With DFT-PBEsol, we obtain for CsH2PO4 [P21/m] ([001]–[010] shear strain: +1.12%) an electron effective mass m* of 0.47 mₑ.
Calculations on ordered Ga0.5Al0.5N [P4/mmm] (constrained to the ScAlN2 lattice) with DFT-PBEsol yield a C33 of 199.3 GPa and a C44 of 216.8 GPa.